Simulation summary

With r2SCAN + T-matrix and Boltzmann transport, we obtain for Si replacing As in GaAs (q = -1, without phonon-carrier scattering) (remark: this method missed its lab check on dopants that give free carriers; the defect's scattering is probably a little low) a 300 K lattice thermal conductivity at a defect density of 1E17 cm-3 of 42.6 W m-1 K-1, a κph (T = 300 K, n_def = 1 × 10¹⁸ cm⁻³) of 42.5 W m-1 K-1, a phonon thermal conductivity at room temperature and a defect density of 1 × 10¹⁹ cm⁻³ of 41.7 W m-1 K-1, a lattice contribution to the thermal conductivity at room temperature with 1 × 10²⁰ defects per cm³ of 36.2 W m-1 K-1 and a lattice thermal conductivity κL (300 K, 1e21 defects/cm³) of 21.1 W m-1 K-1.

Calculations on an isolated neutral Si–Tl atom pair (lowest-energy state found, ratio of the interatomic potential to the unscreened nuclear repulsion) with scalar-relativistic r2SCAN (remark: not checked against measurements) yield a screening function at an interatomic distance of 0.6 Å of 0.0342, a screening function at an interatomic distance of 0.7 Å of 0.0240, a screening function at an interatomic distance of 0.8 Å of 0.0171 and a screening function at an interatomic distance of 0.9 Å of 0.0120.

Calculations on gaseous NHNH with PBE0-D3(BJ) yield a N-H bond length of 1.03 Å and a N-N distance of 1.23 Å.

With ωB97M-V//r2SCAN+rVV10, we obtain for ZrCl4 adsorbed on hydroxylated monoclinic HfO2(001), with 7.6 bridging OH per nm² (coverage 0.95 per nm², intact) (remark: not checked against measurements) an E_ads (negative for stable adsorption) of -3.11 eV.

With ωB97M-V//PBE0-D3(BJ), we obtain for the gas-phase reaction SiCl2(CO) → SiCl2 + CO (remark: not checked against measurements) a bond strength as the dissociation enthalpy at T = 298 K of -9.8 kJ mol⁻¹, a reaction free energy at 298 K and 1 bar of -48 kJ mol⁻¹, a reaction free energy at 500 K and 1 bar of -76 kJ mol⁻¹ and a reaction free energy at 700 K and 1 bar of -103 kJ mol⁻¹.

With PBE0-D3(BJ) on r2SCAN+rVV10 geometries, we obtain for one HF molecule in low-density a-SiO2 (min.-energy site, 1 cell, d(center–nearest atom) = 2.63 Å in pristine glass, min. contact d(H···O) = 1.71 Å) (remark: not checked against measurements; the glass is a bond-switching model) a solution energy E_sol (gas-phase reference, negative = bound) of -0.41 eV.

With r2SCAN on HSE06 geometries, we obtain for S on Si's site in diamond cubic Si in Fd-3m (charge +1, spin 1/2, about C3v symmetry, nucleus: Si with 3 Si at 2.35 Å and 1 S at 2.45 Å, with the most spin, mean of 3 alike) a N↑ − N↓ in the atom's Voronoi cell of 0.119 electrons.

With ωB97M(2)//PBE0-D3(BJ), we obtain for the gas-phase reaction Ti(MeCp)(NEtMe)3 → Ti(MeCp)(NEtMe)2 + NEtMe (remark: not checked against measurements) a bond strength as the dissociation enthalpy at T = 298 K of 296.2 kJ mol⁻¹.